gaseous BCl2(OEt)⁻, doublet, anion of: dichloro(ethoxy)borane by ωB97X-D3(BJ) (remark: the ion is at best metastable) → central atom–ligand distance d(B–Cl) 1.906 Å, B-O internuclear distance 1.410 Å, angle between two B–Cl bonds 109 deg, bond angle ∠(Cl–B–O) 113 deg
reactant complex (RC) for the ligand-exchange reaction MoOCl$_3$ + BH$_3$ → MoH(O)Cl$_2$ + BH$_2$Cl in the gas phase, multiplicity = 2 by ωB97X-D3(BJ) → d(B–Cl) for the bond formed by the reaction 3.62 Å, bond order (Mayer) of the B–Cl bond formed on going from reactants to products 0.00
the transition state of the gas-phase ligand exchange BCl3 + Al(N(CH3)2)3 → BCl2N(CH3)2 + Al(N(CH3)2)2Cl, singlet path, step 2 of 2 by ωB97X-D3(BJ) → distance between the B and Cl atoms whose bond is broken in the reaction 2.31 Å, Mayer bond order of the reaction's scissile B–Cl bond 0.45, distance between the Al and N atoms whose bond is broken in the reaction 2.04 Å, Mayer bond order of the reaction's scissile Al–N bond 0.54, d(B–N) for the bond formed by the reaction 1.52 Å, bond order (Mayer) of the B–N bond formed on going from reactants to products 0.98
gaseous BClI2, name: chlorodiiodoborane by ωB97X-D3(BJ) → B-Cl internuclear distance 1.731 Å, central atom–ligand distance d(B–I) 2.103 Å, bond angle ∠(Cl–B–I) 120 deg, angle between two B–I bonds 120 deg
gaseous BCl2(NEt2)⁺, doublet, cation of: dichloro(diethylamino)borane by ωB97X-D3(BJ) → central atom–ligand distance d(B–Cl) 1.714 Å, B-N internuclear distance 1.515 Å, angle between two B–Cl bonds 123 deg, bond angle ∠(Cl–B–N) 118 deg
the gas-phase ligand exchange BCl3 + Al(N(CH3)2)3 → BCl2N(CH3)2 + Al(N(CH3)2)2Cl by ωB97X-D3(BJ) → B–Cl bond distance (reacting bond, first reactant) 1.74 Å, Mayer bond order (MBO) of the reactive B–Cl bond in the first reactant 1.33, q(B) (Hirshfeld, reactant 1) 0.16 e, d(Al–N) of the reacting bond in the second reactant 1.78 Å, Mayer bond order (MBO) of the reactive Al–N bond in the second reactant 1.11, net atomic charge of Al in the second reactant from Hirshfeld analysis 0.58 e
gas-phase ligand-exchange TS for BCl$_3$ + Si$_2$H$_6$ → BHCl$_2$ + SiH$_3$SiH$_2$Cl, singlet reaction channel by ωB97X-D3(BJ) → d(B–Cl) of the breaking bond 1.95 Å, B-Cl Mayer bond order (breaking bond) 0.80, d(Si–H) of the breaking bond 1.85 Å, Si-H Mayer bond order (breaking bond) 0.32, incipient B–H bond distance 1.25 Å, Mayer bond order of the forming B-H bond 0.64
homogeneous gas-phase silylation step BCl$_3$ + SiH$_4$ → BCl$_2$SiH$_3$ + HCl by ωB97X-D3(BJ) → B–Cl bond distance (reacting bond, first reactant) 1.74 Å, Mayer bond order (MBO) of the reactive B–Cl bond in the first reactant 1.33, q(B) (Hirshfeld, reactant 1) 0.16 e, d(H–Si) of the reacting bond in the second reactant 1.48 Å, Mayer bond order (MBO) of the reactive H–Si bond in the second reactant 0.96